- molybdenum tungsten boride MoWB4 (R-3m), 2:2 superlattice: r²SCAN calculated density 9.776 g/cm^3, average nearest-neighbor distance ⟨d_NN⟩ 1.935 Å, a 3.013 Å, lattice parameter c 41.87 Å, avg. distance from Mo to its 10 NNs 2.342 Å, avg. distance from W to its 10 NNs 2.341 Å
- PdNi3 intermetallic (P6_3/mmc): r²SCAN calculated density 9.951 g/cm^3, average nearest-neighbor distance ⟨d_NN⟩ 2.488 Å, a 5.081 Å, lattice parameter c 4.217 Å, avg. distance from Pd to its 12 NNs 2.566 Å
- Cu2 In2 Pd1 Pt1 Zr2 (P-4m2), 1:1 superlattice: r²SCAN calculated density 10.09 g/cm^3, average nearest-neighbor distance ⟨d_NN⟩ 2.802 Å, a 4.575 Å, lattice parameter c 6.607 Å, avg. distance from Pd to its 8 NNs 2.819 Å, avg. distance from Pt to its 8 NNs 2.824 Å
- W2IrPt intermetallic (P2/m), 2:2 superlattice: r²SCAN calculated density 20.74 g/cm^3, average nearest-neighbor distance ⟨d_NN⟩ 2.719 Å, a 4.900 Å, lattice parameter b 2.755 Å, lattice parameter c 8.954 Å, cell angle beta (conventional cell) 90.03 degrees
- MoPt2 intermetallic (I4/mmm): r²SCAN calculated density 17.69 g/cm^3, average nearest-neighbor distance ⟨d_NN⟩ 2.733 Å, a 2.760 Å, lattice parameter c 11.98 Å, avg. distance from Pt to its 12 NNs 2.803 Å
- Ni2ZrTi (Pm), 3 + 3 superlattice: PBEsol calculated density 7.210 g/cm^3, average nearest-neighbor distance ⟨d_NN⟩ 2.532 Å, a 3.111 Å, lattice parameter b 11.88 Å, lattice parameter c 5.033 Å, cell angle beta (conventional cell) 107.6 degrees
- Cu3In intermetallic (Pmmn): r²SCAN calculated density 9.181 g/cm^3, average nearest-neighbor distance ⟨d_NN⟩ 2.585 Å, a 4.320 Å, lattice parameter b 5.404 Å, lattice parameter c 4.733 Å, avg. distance from In to its 12 NNs 2.718 Å
- Pd2AlSn intermetallic (Pmc2_1), 1:1 superlattice: r²SCAN calculated density 8.520 g/cm^3, average nearest-neighbor distance ⟨d_NN⟩ 2.562 Å, a 3.439 Å, lattice parameter b 6.659 Å, lattice parameter c 6.102 Å, avg. distance from Sn to its 6 NNs 2.680 Å
- OsRuAl4 intermetallic (Pmc2_1), 1:1 superlattice: r²SCAN calculated density 7.950 g/cm^3, average nearest-neighbor distance ⟨d_NN⟩ 2.570 Å, a 4.155 Å, lattice parameter b 7.958 Å, lattice parameter c 5.044 Å, avg. distance from Ru to its 10 NNs 2.638 Å
- Sr2CaMgPb2 intermetallic (Pmc2_1), 1:1 superlattice: r²SCAN calculated density 5.466 g/cm^3, average nearest-neighbor distance ⟨d_NN⟩ 3.231 Å, a 5.035 Å, lattice parameter b 9.406 Å, lattice parameter c 8.391 Å, avg. distance from Ca to its 4 NNs 3.197 Å
- Ag2 As1 Bi1 Sr2 (P3m1): PBEsol calculated density 7.021 g/cm^3, average nearest-neighbor distance ⟨d_NN⟩ 2.918 Å, a 4.687 Å, lattice parameter c 8.389 Å, avg. distance from As to its 3 NNs 2.710 Å
- AlGa intermetallic (C2/m), 4:4 superlattice: r²SCAN calculated density 4.542 g/cm^3, average nearest-neighbor distance ⟨d_NN⟩ 2.711 Å, a 8.359 Å, lattice parameter b 2.807 Å, lattice parameter c 12.05 Å, cell angle beta (conventional cell) 90.12 degrees
- NiRuAl3 intermetallic (Cmmm), 1:1 superlattice: r²SCAN calculated density 6.101 g/cm^3, average nearest-neighbor distance ⟨d_NN⟩ 2.495 Å, a 4.235 Å, lattice parameter b 14.59 Å, lattice parameter c 4.242 Å, avg. distance from Ru to its 14 NNs 2.733 Å
- yttrium gallium antimonide YGa2Sb (P4/mmm): PBEsol calculated density 6.850 g/cm^3, average nearest-neighbor distance ⟨d_NN⟩ 3.087 Å, a 4.456 Å, lattice parameter c 4.274 Å, avg. distance from Y to its 12 NNs 3.108 Å
- LaAu2Sn2 intermetallic (P4/nmm): r²SCAN calculated density 10.43 g/cm^3, average nearest-neighbor distance ⟨d_NN⟩ 2.866 Å, a 4.681 Å, lattice parameter c 11.20 Å, avg. distance from La to its 16 NNs 3.607 Å
- hafnium vanadium selenide HfVSe4 (P-3m1), 1:1 superlattice: rev-vdW-DF2 calculated density 6.764 g/cm^3, average nearest-neighbor distance ⟨d_NN⟩ 2.591 Å, a 3.587 Å, lattice parameter c 12.02 Å, avg. distance from Hf to its 6 NNs 2.647 Å, avg. distance from V to its 6 NNs 2.536 Å
- RhAl4 (I4/m): r²SCAN calculated density 4.809 g/cm^3, average nearest-neighbor distance ⟨d_NN⟩ 2.696 Å, a 6.155 Å, lattice parameter c 3.843 Å, avg. distance from Al to its 12 NNs 2.743 Å
- CoPdSi2 (Pmn21), 2 + 2 superlattice: r²SCAN calculated density 7.033 g/cm^3, average nearest-neighbor distance ⟨d_NN⟩ 2.331 Å, a 3.222 Å, lattice parameter b 10.83 Å, lattice parameter c 5.993 Å, avg. distance from Pd to its 10 NNs 2.637 Å
- lithium iridium silicide LiIr2Si (Fm-3m): r²SCAN calculated density 14.51 g/cm^3, average nearest-neighbor distance ⟨d_NN⟩ 2.498 Å, a 5.769 Å, avg. distance from Ir to its 8 NNs 2.498 Å
- CoAgCu4 intermetallic (C2/m), 2:2 superlattice: PBEsol calculated density 9.575 g/cm^3, average nearest-neighbor distance ⟨d_NN⟩ 2.466 Å, a 4.444 Å, lattice parameter b 7.755 Å, lattice parameter c 8.475 Å, cell angle beta (conventional cell) 90.21 degrees
- silver aluminum indium selenide Ag2AlInSe4 (Pm), 1:1 superlattice: r²SCAN calculated density 5.249 g/cm^3, average nearest-neighbor distance ⟨d_NN⟩ 2.465 Å, a 6.005 Å, lattice parameter b 4.181 Å, lattice parameter c 8.485 Å, cell angle beta (conventional cell) 90.11 degrees
- iron cobalt carbide FeCoC (P2_12_12), 2:2 superlattice: PBEsol calculated density 7.875 g/cm^3, average nearest-neighbor distance ⟨d_NN⟩ 1.881 Å, a 4.298 Å, lattice parameter b 4.436 Å, lattice parameter c 5.610 Å, avg. distance from Co to its 3 NNs 1.880 Å
- aluminum indium selenide AlInSe2 (P4/mmm), 1:1 superlattice: r²SCAN calculated density 5.428 g/cm^3, average nearest-neighbor distance ⟨d_NN⟩ 2.827 Å, a 4.027 Å, lattice parameter c 5.654 Å, avg. distance from In to its 6 NNs 2.841 Å, avg. distance from Al to its 6 NNs 2.841 Å
- MoWNi6 (P4/mmm), 1 + 1 superlattice: PBEsol calculated density 11.26 g/cm^3, average nearest-neighbor distance ⟨d_NN⟩ 2.486 Å, a 2.583 Å, lattice parameter c 13.97 Å, avg. distance from Mo to its 12 NNs 2.595 Å, avg. distance from W to its 12 NNs 2.596 Å
- BaCaAg4Ge4 (P4/nmm), 2 + 2 superlattice: r²SCAN calculated density 6.874 g/cm^3, average nearest-neighbor distance ⟨d_NN⟩ 2.731 Å, a 4.485 Å, lattice parameter c 21.60 Å, avg. distance from Ba to its 16 NNs 3.491 Å, avg. distance from Ca to its 16 NNs 3.423 Å
- Cs3 Rb3 Se5 Te1 (P31m), 1:1 superlattice: r²SCAN calculated density 3.704 g/cm^3, average nearest-neighbor distance ⟨d_NN⟩ 3.047 Å, a 9.870 Å, lattice parameter c 6.258 Å, avg. distance from Rb to its 6 NNs 3.725 Å, avg. distance from Cs to its 6 NNs 3.598 Å
- Y3PAs2 (I4/mmm): r²SCAN calculated density 5.135 g/cm^3, average nearest-neighbor distance ⟨d_NN⟩ 2.869 Å, a 4.087 Å, lattice parameter c 17.33 Å, avg. distance from As to its 6 NNs 2.896 Å
- N1 O1 Ti2 (P4/mmm): r²SCAN calculated density 5.430 g/cm^3, average nearest-neighbor distance ⟨d_NN⟩ 2.126 Å, a 3.007 Å, lattice parameter c 4.253 Å, avg. distance from N to its 6 NNs 2.126 Å
- CrCo2Ru intermetallic (I-4m2): PBEsol calculated density 10.11 g/cm^3, average nearest-neighbor distance ⟨d_NN⟩ 2.495 Å, a 3.575 Å, lattice parameter c 6.963 Å, avg. distance from Co to its 12 NNs 2.506 Å
- MgZnPb2Bi4 intermetallic (P4/mmm), 1:1 superlattice: PBEsol calculated density 10.09 g/cm^3, average nearest-neighbor distance ⟨d_NN⟩ 3.230 Å, a 3.965 Å, lattice parameter c 14.03 Å, avg. distance from Mg to its 10 NNs 3.300 Å, avg. distance from Zn to its 10 NNs 3.251 Å
- Hf3Zr3Pt4Ni2 intermetallic (Pm), 1:1 superlattice: r²SCAN calculated density 13.07 g/cm^3, average nearest-neighbor distance ⟨d_NN⟩ 2.725 Å, a 5.382 Å, lattice parameter b 4.253 Å, lattice parameter c 9.546 Å, cell angle beta (conventional cell) 96.84 degrees
- Cr6SnGe (P-3m1), 2 + 2 superlattice: r²SCAN calculated density 8.013 g/cm^3, average nearest-neighbor distance ⟨d_NN⟩ 2.461 Å, a 5.331 Å, lattice parameter c 8.476 Å, avg. distance from Ge to its 12 NNs 2.670 Å, avg. distance from Sn to its 12 NNs 2.717 Å